bare copper(111), reaction EtOH → OEt* + H* (by O-H scission; EtOH = ethanol), 0.88 nm² periodic slab model; r2SCAN+rVV10; O-H distance at the transition state (a bond that the reaction breaks) 1.39 Å; lower bound on the transition state's imaginary frequency 1316 cm-1; zero-point correction to the transition-state energy (relative to the separated reactants) -0.20 eV